DFT results

bare cubic TaN(100), distorted, surface Ta atom (bonded to 5 N, and to O of the adsorbate; 0.6 Å below the adsorbate-free surface's top heavy atom) beside intact adsorbed MeOH, coverage 0.65 per nm² by PBEsol ΔSCF on r2SCAN+rVV10 geometries (remark: its lab check passed, but had no case like this; the thin slab distorts; the surface is metastable, as it has a lower form; the slab is probably too thin, so it may be 0.4 eV off) → ΔBE(Ta 4f7/2) vs. the substrate peak -0.12 eV